{"compound": "Si-terminated MoSi2(10-11) slab (hexagonal bulk structure) with CH3CH2CH adsorbed", "method": "optB88-vdW//rev-vdW-DF2", "remark": "the same calculation in rev-vdW-DF2 missed its lab check", "formation energy (against CH4(g) and H2(g)) [eV]": 1.50}
{"compound": "Cd solute at the (11-21)[1-100] symmetrical tilt grain boundary in hcp Ti", "system": "0.74 nm² per solute atom", "method": "r2SCAN", "remark": "not checked against measurements; the host has moments that may be an artifact", "free-surface segregation energy from a substitutional site in bulk Ti (negative if bound) (solute left where the cleavage finds it) [eV]": -1.15}
{"compound": "the reaction CHC* → CH* + C* on Si-terminated HfSi(210) (axes b < c < a)", "method": "r²SCAN+rVV10//rev-vdW-DF2", "remark": "not checked against measurements; the surface itself rearranges", "reaction energy (each species adsorbed separately) [eV]": 0.58}
{"compound": "gallium(III) nitride", "system": "defect pair of a vacancy on the N sublattice and substitutional Sc on the Ga site, M_tot = 1 μ_B at q = 0, M_tot = 2 μ_B at q = -1", "method": "HSE06 + one-dimensional multiphonon theory", "remark": "the spin is unsure; such values missed their lab check badly, and real capture can be far faster", "direct multiphonon capture cross-section at 300 K (electron capture at charge 0) [cm²]": 1.8e-18, "direct multiphonon capture cross-section at 150 K (electron capture at charge 0) [cm²]": 3.9e-19, "direct multiphonon capture cross-section at 450 K (electron capture at charge 0) [cm²]": 3.6e-18, "direct multiphonon capture coefficient at 300 K (electron capture at charge 0) [cm³/s]": 4.8e-11, "activation energy of the capture cross-section near 300 K (electron capture at charge 0) [eV]": 0.05}
{"compound": "RhAl(110) (Al/Rh termination) with a cyclopentadienyl adlayer", "system": "lateral cell area: 1.01 nm²", "method": "rev-vdW-DF2", "remark": "not checked against measurements; at best metastable in rev-vdW-DF2; a forced packing, past saturation; lies above a mixture of thinner and denser layers in rev-vdW-DF2", "mean formation energy per adsorbate (4.9 per nm², against CH4(g) and H2(g)) [eV]": 6.01}
{"compound": "reaction NbCp(CO)4(g) + 2/3 Si3H8(g) → NbSi2(s) + 5/3 CH3CCH(g) + 4 CO(g) + 11/6 H2(g)", "method": "r²SCAN+rVV10//rev-vdW-DF2", "remark": "this method missed its lab check, putting depositions too far uphill", "electronic reaction energy [eV]": 4.22, "reaction free energy with each gas at 1 bar (200 °C) [eV]": 0.11, "reaction free energy with each gas at 1 bar (300 °C) [eV]": -0.69, "reaction free energy with each gas at 1 bar (400 °C) [eV]": -1.47}
{"compound": "nitrogen incorporated in place of oxygen in an amorphous In-Zn-O network (In-to-Zn ratio of 1 to 1)", "system": "charge -1, as a nitride ion, with N bonded to Zn at 1.88 Å, Zn at 2.00 Å, In at 2.07 Å, In at 2.09 Å", "method": "r2SCAN", "remark": "a learned potential made the glass; in a larger cell the conduction band may take its electrons", "highest harmonic wavenumber of the defect's atoms, with the host held [cm-1]": 664, "Bader charge of that N [e]": -1.52}
{"compound": "elementary step cyclo[CH(O)CH2CH2CHCHCH]* → 1,3-CHD* + O* over Ru(10-15)", "system": "chd: 1,3-cyclohexadiene", "method": "harmonic transition-state theory on optB88-vdW//rev-vdW-DF2", "remark": "the same calculation in rev-vdW-DF2 missed its lab check on barriers", "log10 of the forward rate constant in s⁻¹ (200 °C)": 10.1, "log10 of the forward rate constant in s⁻¹ (300 °C)": 10.7, "log10 of the forward rate constant in s⁻¹ (400 °C)": 11.1, "log10 of the backward rate constant in s⁻¹ (300 °C, per site at unit coverages)": -2.0}
{"compound": "the aqueous cleavage of the Si-F bond of Si(OH)3-F by water (helped by F⁻)", "system": "3 further explicit waters, etchant at 1 mol/L, associative path", "method": "DLPNO-CCSD(T)/CBS//B3LYP-D4 plus ωB97M-V/SMD solvation", "remark": "this method missed its lab check", "Gibbs energy barrier at 25 °C (largest rise from the reactants or any minimum reached first) [kJ/mol]": 66.7, "log10 of the Eyring rate per bond in s⁻¹ (25 °C, 1 mol/L of etchant)": 1.1}
{"compound": "zinc-blende GaAs", "space_group": "F-43m", "system": "Cl on As's site, charge +2", "method": "r2SCAN", "distance from Cl to Ga (the 4 nearest Ga) [Å]": 2.74}
{"compound": "hcp cobalt metal", "space_group": "P63/mmc, no. 194", "system": "substitutional Sb impurity", "method": "PBEsol", "remark": "the same calculation in RPBE missed its lab check", "lowest principal value of the elastic dipole (positive if it expands the crystal) [eV]": 11.2, "middle principal value of the elastic dipole (positive if it expands the crystal) [eV]": 11.2, "highest principal value of the elastic dipole (positive if it expands the crystal) [eV]": 12.8}
{"compound": "amorphous InGaZnO4 with a low mass density of 5.53 g cm⁻³", "system": "O atom (bonded to 2 In, 1 Ga and 1 Zn; 3.49 Å from the defect) at an O vacancy holding one H (charge +1; as H on metal; the missing O was bonded to 3 In and 1 Ga; nearest metals Ga at 1.9 Å, In at 2.2 Å, In at 2.4 Å, In at 2.6 Å and Zn at 3.3 Å)", "method": "LAK on r²SCAN geometries", "remark": "such values missed their lab check; a learned potential made the glass; includes a lasting rearrangement of the glass", "quadrupole coupling C_Q of ¹⁷O [MHz]": 1.84}
{"compound": "SiO2 on the polar planes of GaN", "system": "O vacancy (charge 0; 4.4 Å into the amorphous SiO2 from the interface at the Ga face (0001) of GaN; nearest its centre are Si at 1.4 Å, Si at 1.4 Å and O at 2.3 Å) in a stack", "method": "PBEsol on HSE06 geometries", "remark": "atoms' shifts narrowly missed their lab check; one small model of the interface", "initial-state O 1s binding-energy shift caused by the defect (one atom 3.8 Å from the defect's centre) [eV]": 0.00, "initial-state Si 2p binding-energy shift caused by the defect (one atom 3.9 Å from the defect's centre) [eV]": -0.01}
{"compound": "Sr-substituted polar orthorhombic Hf0.5Zr0.5O2 with Sr on 3.12% of cation sites and 1.56% of the O sites vacant to compensate it", "system": "(111) epitaxial film, +2% biaxial strain, alloy modeled by one Zr16Hf15SrO63 SQS", "method": "HSE06 on r²SCAN+rVV10 geometries", "remark": "not checked against measurements", "theoretical band gap (counting any defect levels) [eV]": 5.14}
{"compound": "V_O near the Al2O3/Al0.25Ga0.75N(0001) interface", "system": "Al2O3/Al0.25Ga0.75N interface #2 (N-polar, (000-1)), 4.7 Å on the amorphous Al2O3 side, bonded to 3 Al", "method": "HSE06", "remark": "one site in one model; this method missed its lab check", "transition level above valence band of Al0.25Ga0.75N (+1/0) [eV]": 3.05, "transition level below conduction band of Al0.25Ga0.75N (+1/0) [eV]": 0.67, "transition level above valence band of amorphous Al2O3 (+1/0) [eV]": 3.70, "transition level below conduction band of amorphous Al2O3 (+1/0) [eV]": 1.74}
{"compound": "gaseous Al(CH3CH(CH2)CH3)2(EtCp)", "system": "10 Pa partial pressure, N2 buffer gas at 100 Pa", "method": "unimolecular rate theory on PBE0-D3(BJ)", "remark": "the same calculation in ωB97M-V missed its lab check on main-group rates", "log10 of the total one-step unimolecular decomposition rate in s⁻¹ (100 °C)": -5.9, "log10 of the total one-step unimolecular decomposition rate in s⁻¹ (200 °C)": -1.8, "log10 of the total one-step unimolecular decomposition rate in s⁻¹ (300 °C)": 0.9, "log10 of the total one-step unimolecular decomposition rate in s⁻¹ (400 °C)": 2.7, "temperature at which the total one-step unimolecular decomposition rate reaches 0.01 s⁻¹ [°C]": 195}
{"compound": "N at the Σ3 (111)[1-10] symmetric tilt grain boundary in fcc Ir", "system": "one solute atom per 0.77 nm²", "method": "RPBE", "remark": "only its sign in r2SCAN was checked against measurements", "Rice-Wang change in the work of separation per solute atom (negative if embrittling) (solute left where the cleavage finds it) [eV]": -2.86}
{"compound": "the reaction MoO2F2* → MoOF2* + O* on Mo(321)", "method": "RPBE//rev-vdW-DF2", "remark": "it probably has a faster way to split", "activation barrier from the adsorbed reactant [eV]": 0.20, "energy of the transition state relative to the gas-phase reactant [eV]": -3.17}
{"compound": "the gas-phase dissociative electron attachment e⁻ + Hf(CH2Ph)Cl3 → HfCl3⁻ + CH2Ph", "method": "r²SCAN-D4//ωB97X-D3(BJ)", "remark": "not checked against measurements", "thermochemical threshold energy at 0 K [eV]": 1.69}
{"compound": "V_O defect in amorphous In2O3", "system": "EF at CBM, ½O2 as reference state, 180-atom structure no. 6", "method": "DD-PBE0", "remark": "a learned potential made the glass; not checked against measurements", "formation energy at the most stable site (charge 0) [eV]": 2.43}
{"compound": "TiN(001)/amorphous SiO2/TiN(001) with an excess of 1.7 O atoms nm⁻²", "system": "O atom (bonded to 2 Si at 1.71 Å and 1 Ti at 2.19 Å; 2.1 Å into the amorphous SiO2 from the electrode's outer plane) in a stack", "method": "r²SCAN ΔSCF", "remark": "atoms' shifts narrowly missed their lab check; one small model of the interface; the oxide's binding energies are probably too high", "core-level O 1s binding energy (from the Fermi level, calibrated to one measured line) [eV]": 532.73}
{"compound": "B-niobia", "system": "substitutional As on the Nb site", "method": "DD-RSH-CAM", "distance from the As atom to its nearest neighbour, O (charge 0) [Å]": 1.74, "displacement of the As atom from the lattice site (charge 0) [Å]": 0.16, "distance from the As atom to its nearest neighbour, O (charge -2) [Å]": 1.73, "displacement of the As atom from the lattice site (charge -2) [Å]": 0.33}
{"compound": "gas-phase dissociative ionization e⁻ + Ge(NHMe)4 → Ge(NHMe)3⁺ + NHMe + 2 e⁻", "method": "ωB97M-V//ωB97X-D3(BJ)", "remark": "not checked against measurements", "thermochemical threshold energy at 0 K [eV]": 9.08}
{"compound": "clean Cu(111)", "system": "N atom (bonded to 3 H, and to Cu of the surface) of intact adsorbed NH3, θ = 1.14 nm⁻²", "method": "r²SCAN ΔSCF on r²SCAN+rVV10 geometries", "core-level N 1s binding energy (from the Fermi level, calibrated to one measured line) [eV]": 400.03}
{"compound": "amorphous MoO3 with 4.1 × 10¹⁴ OH/cm² (model of Mo native oxide)", "system": "tricarbonyl(trimethylenemethane)ruthenium adsorbed, slab cell with a surface area of 1.46 nm²", "method": "transition-state theory on r²SCAN+rVV10", "remark": "not checked against measurements; one patch of a glass that a learned potential made", "Arrhenius activation energy of molecular desorption (250 °C) [eV]": 0.66, "log10 of the prefactor of molecular desorption in s⁻¹ (250 °C)": 17.3, "log10 of the rate constant of molecular desorption in s⁻¹ (150 °C)": 9.4, "log10 of the rate constant of molecular desorption in s⁻¹ (250 °C)": 10.9, "log10 of the rate constant of molecular desorption in s⁻¹ (350 °C)": 11.9, "log10 of the rate constant of molecular desorption in s⁻¹ (450 °C)": 12.6}
{"compound": "OH-terminated amorphous SiO2 (4.1 OH nm⁻²)", "system": "reaction [C6H4N3]* + Ru(EtCp)2 → EtCp* + [C6H4N3]Ru(EtCp) (Ru(EtCp)2 = bis(ethylcyclopentadienyl)ruthenium) at a full inhibitor layer of benzotriazole (bound by benzotriazole + OH* → C6H4N3* + H2O; 2.1 per nm²), slab cell with a surface area of 1.45 nm²", "method": "ωB97M-V//r²SCAN+rVV10", "remark": "not checked against measurements; a higher saddle may lie on the way; from a constrained structure, not a true saddle; one patch of a glass that a learned potential made; the slab has a lower form", "transition-state energy (relative to the separated reactants) [eV]": 3.46, "activation barrier (from the adsorbed state) [eV]": 4.66}
{"compound": "H/Si(110) (1 H on each first-layer Si)", "system": "reaction Si-H* + PH3 → Si-PH2* + H2, lateral cell area 1.25 nm², under 10 Pa of gas", "method": "transition-state theory on ωB97M-V//r²SCAN+rVV10", "remark": "r2SCAN+rVV10 missed its lab check on sticking probabilities; with estimated vibrations", "Arrhenius activation energy of the reaction from the adsorbed state (250 °C) [eV]": 2.46, "log10 of the rate constant of the reaction from the adsorbed state in s⁻¹ (250 °C)": -12.8, "log10 of the reverse rate constant in s⁻¹ (250 °C)": -10.0, "log10 of the reaction probability per collision (250 °C)": -25.5}
{"compound": "tantalum disilicide", "space_group": "P6222, no. 180", "system": "interstitial Au atom", "method": "r2SCAN", "remark": "not checked against measurements", "solution energy (against bulk Au) [eV]": 4.72}
{"compound": "hydroxylated (001) surface of monoclinic ZrO2 with 7.5 bridging OH groups per nm²", "system": "O atom (in ClMoO2; bonded to Mo) of the adsorbed product of the step O-H* + MoO2Cl2 → O-MoO2Cl* + HCl, θ = 0.93 nm⁻²", "method": "HSE06 ΔSCF on r²SCAN+rVV10 geometries", "remark": "not checked against measurements; the product may have lower forms", "core-level O 1s binding-energy shift (relative to O bonded to Mo in gaseous MoO2Cl2) [eV]": -2.72}
{"compound": "surface reaction SiI3CH2CHCH2(a) → CH2CHCH2(a) + SiI3(a) over Ni-terminated Ni2Si(100) (δ phase, axes b < a < c)", "method": "r²SCAN+rVV10//rev-vdW-DF2", "remark": "the same calculation in rev-vdW-DF2 missed its lab check; only an estimate, as no saddle converged", "activation barrier from the adsorbed reactant [eV]": 0.47, "energy of the transition state relative to the gas-phase reactant [eV]": -2.22}
{"compound": "amorphous In-Ga-Zn-O (In:Ga:Zn = 3:1:2)", "system": "Ga atom (with a share of the trapped electrons; neighbours O at 1.82, 1.94 and 1.96 Å; nearest metal Zn at 2.42 Å; 1.76 Å from the defect) at an O vacancy (charge 0; the missing O was bonded to 1 In, 1 Ga and 2 Zn; nearest metals Ga at 1.8 Å, Zn at 1.9 Å, Zn at 2.4 Å, In at 2.5 Å and In at 3.4 Å)", "method": "LAK on r²SCAN geometries", "remark": "such values missed their lab check; a learned potential made the glass", "quadrupole coupling C_Q of ⁷¹Ga [MHz]": 20.8, "field-gradient asymmetry η": 0.57}
{"compound": "boron nitride", "space_group": "F-43m, no. 216", "system": "substitutional Sn on the B site", "method": "r2SCAN", "remark": "this charge state isn't settled", "distance from the Sn atom to its nearest neighbour, N (charge 0) [Å]": 1.90, "displacement of the Sn atom from the lattice site (charge 0) [Å]": 0.13}